MgHfN2 (I41/amd) by BSE on r2SCAN -> nitrogen K-edge XANES linear dichroic signal 0.67 Mb, energy of the first N K-edge peak below the conduction band minimum (BSE) -1.1 eV